First-principles data

When the etch step (*O)3TiF + H2O(g) → (*O)2TiF(OH)···*OH (H2O adding across the Ti-O back bond; Ti in place of the reacting Si atom) on α-cristobalite SiO2 cut along the (101) plane and hydroxylated to 4.9 Q³ Si–OH groups per nm² (cell area 1.63 nm²) is calculated with rev-vdW-DF2//r2SCAN+rVV10 (remark: not checked against measurements), the adsorption energy E_ads before reaction (negative = exothermic) is -0.59 eV, the reaction energy from separated reactants to product is -0.06 eV and the relative energy of the product at the best site found (separated reactants as zero) is -0.40 eV.

We ran HISS on N on O's site in amorphous InGaZnO4 (cooled at 3 K/ps) (at an O site originally bonded to Zn at 1.97 Å, In at 2.10 Å, In at 2.27 Å, In at 2.45 Å, Fermi level at the conduction band minimum, against ½N2 and ½O2) (remark: a learned potential made the glass; not checked against measurements, and a related check on crystals missed; one site in one model) and found that its formation energy of the defect in the +1 charge state is 6.27 eV and its formation energy of the defect in the -1 charge state is 3.66 eV.